Q: What does r2SCAN on HSE06 geometries give for a P_Si-v_C pair in 4H-silicon carbide (4H polytype, charge +2, spin 1/2, on the quasi-cubic site of C and the quasi-cubic site of Si, about C3v symmetry)?
A: The total spin-up minus spin-down population of the C atoms is 0.30 electrons, the total spin-up minus spin-down population of the P atoms is 0.35 electrons and the total spin-up minus spin-down population of the Si atoms is 0.35 electrons.

Q: What does PBEsol on HSE06 geometries give for C on Si's site next to Ga on Si's site in alpha-quartz SiO2 in P3221 (charge 0, spin 1/2, about C1 symmetry, nucleus: Si with 4 O at 1.61 to 1.62 Å, 3.52 Å from the atom with the most spin) (remark: the isotropic part lacks core polarization)?
A: The isotropic part of the ²⁹Si hyperfine tensor is 2.81 MHz and the anisotropic ²⁹Si hyperfine constant b (A∥ = a + 2b) is -0.53 MHz.

Task: estimate the HSE06 (relaxed in HSE06) result for oxygen interstitial (O_i) in a-In-Ga-Zn-O with In:Ga:Zn = 2:1:2 (site with a peroxide configuration at q = 0, O–Zn and O–In bonds of 2.00 and 2.14 Å on one O and 1.93 and 2.27 Å on the other, respectively) (remark: a learned potential made the glass; not checked against measurements, and a related check on crystals missed; one site in one model).
Answer: transition level ε(1-/0) measured down from the CBM -0.07 eV, transition level ε(2-/1-) measured down from the CBM 0.82 eV, transition level ε(2-/0) measured from the VBM 1.99 eV, transition level ε(1-/0) measured from the VBM 2.43 eV and transition level ε(2-/1-) measured from the VBM 1.54 eV

Task: estimate the r2SCAN+rVV10 result for the reaction HBpin → C6H12BO2* + H* (by C-H scission, with the H going to the surface's N; HBpin = pinacolborane) on TiN(100) (clean surface) (cell footprint 1.16 nm²).
Answer: H–N separation at the saddle point for the bond that forms 1.23 Å, d_TS(C–H) of the bond cleaved in the reaction 1.61 Å and lower limit of the transition-state imaginary frequency 1109 1/cm

Task: estimate the r²SCAN result for wurtzite Al0.67Sc0.33N with Ca on 2.08% of the cation sites and O on 2.08% of the anion sites (cell and ions relaxed to zero stress, single Al31Sc16CaN47O SQS cell) (remark: the same calculation in r2SCAN+rVV10 missed its lab check).
Answer: electronic dielectric constant in the basal plane 4.95 and electronic dielectric constant along [0001] 5.17

Task: estimate the RPBE//rev-vdW-DF2 result for loss of one F atom from adsorbed SiFI to the surface, forming SiI* and F*, on Si-terminated NbSi2(10-12) (remark: not checked against measurements; a pose with a barely broken bond is lower).
Answer: reaction energy with each species adsorbed separately -0.42 eV

Q: What does HSE06 ΔSCF on r2SCAN+rVV10 geometries give for a Cl atom (in ClMoO2; bonded to Mo) of the adsorbed product of the step O-H* + MoO2Cl2 → O-MoO2Cl* + HCl on hydroxylated bixbyite In2O3(111) surface with 3.4 bridging OH groups per nm² (adsorption density 0.56 nm⁻²) (remark: its lab check passed, but had no case like this; the product may have lower forms)?
A: The Cl 2p3/2 BE (vs. E_vac of the adsorbate-free surface, one-point calibration to experiment) is 204.83 eV.

Task: estimate the optB88-vdW//rev-vdW-DF2 result for CHCCHC(ads) → 2 CHC(ads) on Ru(10-15) (remark: the same calculation in rev-vdW-DF2 missed its lab check).
Answer: activation energy from the adsorbed reactant 1.09 eV

Q: What does r2SCAN+rVV10 give for a slab model of the monoclinic ZrO2 (-101) surface (P21/c, free-standing, 8 cation layers) (adsorbate-free (1 × 2) surface unit cell) (remark: this method missed its lab check)?
A: The Δd_1,2/d_bulk (cation layers counted from the surface, average of both surfaces) is -12.3 %, the Δd_2,3/d_bulk (cation layers counted from the surface, average of both surfaces) is -5.8 %, the Δd_3,4/d_bulk (cation layers counted from the surface, average of both surfaces) is 1.3 % and the Δd_4,5/d_bulk (cation layers counted from the surface, average of both surfaces) is -3.5 %.

Task: estimate the HSE06 result for F on O's site next to Si on Hf's site in monoclinic HfO2 in P21/c (in its lowest form at each charge) (remark: not checked against measurements).
Answer: ΔE^f (q = +1, E_F = E_v, hydrostatic, ΔV/V_0 = -1.5%) -60 meV, ΔE^f (q = +1, E_F = E_v, hydrostatic, ΔV/V_0 = +1.5%) 37 meV, change in defect formation energy at -2% biaxial strain in the (001) plane for charge state +1, with the Fermi level at the VBM -525 meV, change in defect formation energy at +2% biaxial strain in the (001) plane for charge state +1, with the Fermi level at the VBM 264 meV, change in defect formation energy at -1% strain under uniaxial stress along [100], charge state +1, Fermi level at the VBM -68 meV and change in defect formation energy at +1% strain under uniaxial stress along [100], charge state +1, Fermi level at the VBM 66 meV

Task: estimate the harmonic transition-state theory on r2SCAN+rVV10//rev-vdW-DF2 result for Al(CH3)2Cl(a) → Al(CH3)2(a) + Cl(a) on RhAl(110)-Al/Rh (remark: the same calculation in rev-vdW-DF2 missed its lab check on barriers).
Answer: base-10 logarithm of the forward reaction rate constant in s⁻¹ at 200 °C 12.7, base-10 logarithm of the forward reaction rate constant in s⁻¹ at 300 °C 12.7, base-10 logarithm of the forward reaction rate constant in s⁻¹ at 400 °C 12.7, log10 k_b (s⁻¹ per site, unit coverages) at 300 °C 11.9 and reactive sticking coefficient at 300 °C (log10) 0.0

Task: estimate the a collision-limit estimate on ωB97M-V//PBE0-D3(BJ) result for the gas-phase reaction GaH2(vinyl) → GaH2 + vinyl (remark: not checked against measurements).
Answer: upper bound on log10(k∞/s⁻¹) at 200 °C -20.6, upper bound on log10(k∞/s⁻¹) at 300 °C -13.9 and upper bound on log10(k∞/s⁻¹) at 400 °C -9.1

Task: estimate the PBEsol result for the band of the wag of AsH2 bonded to Ge (one mode per cell) at the reacting site after the step AsH3(g) → AsH2* + H* (at the two atoms of one dimer (bare Ge and bare Ge)) on otherwise H-covered Si(001)-2×1 (2.4 nm² cell) (remark: not checked against measurements; the product may have lower forms; rough, from few k-points).
Answer: IR band intensity per simulation cell (sum over both field directions parallel to the surface) 82 km/mol

Task: estimate the B2GP-PLYP-D3(BJ)//ωB97X-D3(BJ) result for the gas-phase dissociative electron attachment e⁻ + B(NH2) → B + NH2⁻ (remark: not checked against measurements).
Answer: thermodynamic energy threshold E_thr at 0 K 4.86 eV

Task: estimate the DD-RSH-CAM result for Rh_In in ZnInGaO4 (indium gallium zinc oxide) in R3m (remark: less sure for a partly filled d or f shell; the host's gap may be too wide).
Answer: transition level ε(1+/2+) measured from the VBM 0.91 eV, transition level ε(1+/2+) measured down from the CBM 3.56 eV, transition level ε(0/1+) measured from the VBM 2.00 eV and transition level ε(0/1+) measured down from the CBM 2.47 eV

Q: What does r2SCAN+rVV10 give for the reaction [C2H3O2]* + Mo(NtBu)2(NMe2)2 → NMe2* + [C2H3O2]Mo(NtBu)2(NMe2) (Mo(NtBu)2(NMe2)2 = bis(tert-butylimido)bis(dimethylamido)molybdenum) at a full inhibitor layer of acetic acid (bound by AcOH + NH2* → C2H3O2* + NH3; 4.3 per nm²) on amorphous Si3N4 with 4.3×10¹⁴ cm⁻² NH2 and 4.3×10¹⁴ cm⁻² NH (cell footprint 1.16 nm²) (remark: not checked against measurements; an unconfirmed saddle; its edge-sharing tetrahedra may be unusually reactive; one patch of a glass that a learned potential made; other bonds change too; the slab has a lower form)?
A: The transition-state level, with the zero of energy at the separated reactants is 1.35 eV.